DFT results

At the transition-state theory on HSE06-D3(BJ)//r2SCAN+rVV10 level, the reaction N-H* + MoO2Cl2 → N-MoO2Cl* + HCl at a full inhibitor layer of acetylacetone (enol) (bound by Hacac + NH2* → C5H7O2* + NH3; 3.4 per nm²), less one molecule per cell, on a-Si3N4 with 4.3 NH2/nm² and 4.3 NH/nm² (10 Pa gas pressure, 1.16 nm² cell) (remark: not checked against measurements; its edge-sharing tetrahedra may be unusually reactive; one patch of a glass that a learned potential made; the slab has a lower form; with estimated vibrations) shows an Arrhenius activation energy Ea with the adsorbed state as initial state, T = 400 °C of 1.07 eV, a decadic logarithm of the rate coefficient in s⁻¹ for reaction out of the adsorbed state at 400 °C of 5.2, a log10 of the reverse rate constant in s⁻¹ at 400 °C of 11.2 and a decadic logarithm of the reaction probability per incident molecule at 400 °C of -6.2.
According to transition-state theory on r2SCAN+rVV10, the reaction SiMe2(nBu)(NMe2) → C8H20NSi* + H* (by C-H scission; SiMe2(nBu)(NMe2) = butyl(dimethylamino)dimethylsilane) on Cu(111) (clean surface) (10 Pa gas pressure, 1.48 nm² cell) (remark: this method missed its lab check on sticking probabilities; a lower path may exist) has an Arrhenius activation energy Ea with the adsorbed state as initial state, T = 250 °C of 1.03 eV, a log₁₀ of the Arrhenius prefactor for the surface reaction starting from the adsorbed state, in s⁻¹, at 250 °C of 12.0, a decadic logarithm of the rate coefficient in s⁻¹ for reaction out of the adsorbed state at 250 °C of 2.1, a log10 of the reverse rate constant in s⁻¹ at 250 °C of 4.5 and a decadic logarithm of the reaction probability per incident molecule at 250 °C of -5.1.
According to transition-state theory on r2SCAN+rVV10, the reaction O-H* + Hf(NMe2)4 → O-Hf(NMe2)3* + HNMe2 (Hf(NMe2)4 = tetrakis(dimethylamido)hafnium) at a full inhibitor layer of pivalic acid (bound by tBuCOOH + OH* → C5H9O2* + H2O; 2.8 per nm²) on amorphous SiO2 with 4.1 OH/nm² (10 Pa gas pressure, 1.45 nm² cell) (remark: not checked against measurements; an unconfirmed saddle; one patch of a glass that a learned potential made; the slab has a lower form; with estimated vibrations) has an Arrhenius activation energy Ea with the adsorbed state as initial state, T = 250 °C of 0.48 eV, a log₁₀ of the Arrhenius prefactor for the surface reaction starting from the adsorbed state, in s⁻¹, at 250 °C of 7.8, a decadic logarithm of the rate coefficient in s⁻¹ for reaction out of the adsorbed state at 250 °C of 3.1, a log10 of the reverse rate constant in s⁻¹ at 250 °C of 9.3 and a decadic logarithm of the reaction probability per incident molecule at 250 °C of -10.1.
At the transition-state theory on optB88-vdW//r2SCAN+rVV10 level, the reaction C2H3O2* + H2 → AcOH + H* at a full inhibitor layer of acetic acid (bound by AcOH + OH* → C2H3O2* + H2O; 5.6 per nm²) on Cu2O(100) with 5.6 bridging OH per 100 Å² (model for the native oxide on copper) (10 Pa gas pressure, 1.43 nm² cell) (remark: r2SCAN+rVV10 missed its lab check on layers' densities and losses; a lower path may exist; the reference surface relaxed to a lower form) shows an Arrhenius activation energy Ea with the adsorbed state as initial state, T = 250 °C of 0.89 eV, a decadic logarithm of the rate coefficient in s⁻¹ for reaction out of the adsorbed state at 250 °C of 1.7, a log10 of the reverse rate constant in s⁻¹ at 250 °C of 12.5 and a decadic logarithm of the reaction probability per incident molecule at 250 °C of -11.5.
According to transition-state theory on rev-vdW-DF2//r2SCAN+rVV10, the reaction O-H* + MoCl5 → O-MoCl4* + HCl at a full inhibitor layer of butyltrihydroxysilane (bound by Si(nBu)(OH)3 + OH* → SiC4H11O3* + H2O; 3.6 per nm²), less one molecule per cell, on amorphous Al2O3 with 7.2 OH per nm² (1.11 nm² cell, gas at 10 Pa) (remark: not checked against measurements; an unconfirmed saddle; one patch of a glass that a learned potential made; the reference layer relaxed to a lower form; the slab has a lower form; with estimated vibrations) has an Arrhenius activation energy Ea with the adsorbed state as initial state, T = 400 °C of 0.24 eV, a decadic logarithm of the rate coefficient in s⁻¹ for reaction out of the adsorbed state at 400 °C of 11.4 and a decadic logarithm of the reaction probability per incident molecule at 400 °C of 0.0.
At the transition-state theory on optB88-vdW//r2SCAN+rVV10 level, the reaction Hf(NEtMe)4 → C12H31HfN4* + H* (by C-H scission; Hf(NEtMe)4 = tetrakis(ethylmethylamido)hafnium) at a full inhibitor layer of pyridine (bound by pyridine → C5H4N* + ½ H2; 4.7 per nm²) on W(110) (clean surface) (10 Pa gas pressure, 1.48 nm² cell) (remark: not checked against measurements; an unconfirmed saddle; the inhibitors move aside, over an unknown barrier; with estimated vibrations) shows an Arrhenius activation energy Ea with the adsorbed state as initial state, T = 250 °C of 2.02 eV, a decadic logarithm of the rate coefficient in s⁻¹ for reaction out of the adsorbed state at 250 °C of -10.1, a log10 of the reverse rate constant in s⁻¹ at 250 °C of 5.6 and a decadic logarithm of the reaction probability per incident molecule at 250 °C of -22.6.
At the transition-state theory on HSE06-D3(BJ)//r2SCAN+rVV10 level, the reaction C4H10O3P* + H2O → BuPO3H2 + OH* at a full inhibitor layer of butylphosphonic acid (bound by BuPO3H2 + OH* → PC4H10O3* + H2O; 3.3 per nm²) on amorphous HfO2 with 6.7 OH/nm² (10 Pa gas pressure, 1.19 nm² cell) (remark: r2SCAN+rVV10 missed its lab check on layers' densities and losses; includes a rearrangement of the surface; one patch of a glass that a learned potential made; the saddle may be that of another motion) shows an Arrhenius activation energy Ea with the adsorbed state as initial state, T = 250 °C of 0.97 eV and a decadic logarithm of the rate coefficient in s⁻¹ for reaction out of the adsorbed state at 250 °C of 4.7.
At the transition-state theory on optB88-vdW//r2SCAN+rVV10 level, the reaction [C4H9O3P]H* + RuCp2 → [C4H9O3P]Ru(C5H5)* + CpH (RuCp2 = bis(cyclopentadienyl)ruthenium) at a full inhibitor layer of butylphosphonic acid (bound by BuPO3H2 → PC4H10O3* + ½ H2; 5.6 per nm²), less one molecule per cell, on bare (100) face of TiN (10 Pa gas pressure, 1.78 nm² cell) (remark: not checked against measurements; with estimated vibrations) shows an Arrhenius activation energy Ea with the adsorbed state as initial state, T = 250 °C of 2.69 eV, a decadic logarithm of the rate coefficient in s⁻¹ for reaction out of the adsorbed state at 250 °C of -13.2, a log10 of the reverse rate constant in s⁻¹ at 250 °C of 12.4 and a decadic logarithm of the reaction probability per incident molecule at 250 °C of -22.5.
At the transition-state theory on rev-vdW-DF2//r2SCAN+rVV10 level, the reaction Ru(dmbd)(CO)3 → C9H9O3Ru* + H* (by C-H scission; Ru(dmbd)(CO)3 = tricarbonyl(2,3-dimethylbutadiene)ruthenium) at a full inhibitor layer of acetylacetone (enol) (bound by Hacac → C5H7O2* + ½ H2; 2.5 per nm²) on Ru(0001) (clean surface) (10 Pa gas pressure, 1.57 nm² cell) (remark: not checked against measurements; an unconfirmed saddle; its electronic state is in doubt; with estimated vibrations) shows an Arrhenius activation energy Ea with the adsorbed state as initial state, T = 250 °C of 1.74 eV, a decadic logarithm of the rate coefficient in s⁻¹ for reaction out of the adsorbed state at 250 °C of -5.0 and a decadic logarithm of the reaction probability per incident molecule at 250 °C of -18.2.
At the transition-state theory on optB88-vdW//r2SCAN+rVV10 level, the reaction Ru(dmpd)2 → C14H21Ru* + H* (by C-H scission; Ru(dmpd)2 = bis(2,4-dimethylpentadienyl)ruthenium) on Mo(110) (clean surface) (10 Pa gas pressure, 1.12 nm² cell) (remark: r2SCAN+rVV10 missed its lab check on sticking probabilities; the adsorbed molecule has a nearly broken bond) shows an Arrhenius activation energy Ea with the adsorbed state as initial state, T = 250 °C of 0.21 eV and a decadic logarithm of the rate coefficient in s⁻¹ for reaction out of the adsorbed state at 250 °C of 11.2.
According to transition-state theory on HSE06-D3(BJ)//r2SCAN+rVV10, the reaction SiH4 → SiH3* + H* (opening one of the surface's Si-Si bonds) on H/Si(100)-(2×1) at one H per dimer atom (10 Pa gas pressure, 1.18 nm² cell) (remark: r2SCAN+rVV10 missed its lab check on sticking probabilities) has an Arrhenius activation energy Ea with the adsorbed state as initial state, T = 250 °C of 2.26 eV, a decadic logarithm of the rate coefficient in s⁻¹ for reaction out of the adsorbed state at 250 °C of -9.6, a log10 of the reverse rate constant in s⁻¹ at 250 °C of -9.3 and a decadic logarithm of the reaction probability per incident molecule at 250 °C of -21.7.
According to transition-state theory on r2SCAN+rVV10, the reaction O-H* + TiCl4 → O-TiCl3* + HCl at a full inhibitor layer of acetic acid (bound by AcOH + OH* → C2H3O2* + H2O; 4.1 per nm²), less one molecule per cell, on amorphous TiO2 with 4.1 OH/nm² (10 Pa gas pressure, 1.46 nm² cell) (remark: not checked against measurements; one patch of a glass that a learned potential made; with estimated vibrations) has an Arrhenius activation energy Ea with the adsorbed state as initial state, T = 250 °C of 0.37 eV, a log₁₀ of the Arrhenius prefactor for the surface reaction starting from the adsorbed state, in s⁻¹, at 250 °C of 13.1, a decadic logarithm of the rate coefficient in s⁻¹ for reaction out of the adsorbed state at 250 °C of 9.5, a log10 of the reverse rate constant in s⁻¹ at 250 °C of 9.3, an Arrhenius activation energy for product desorption into the gas phase at 250 °C of 0.23 eV and a lg(A/s⁻¹), desorption of the gaseous product, T = 250 °C of 15.2.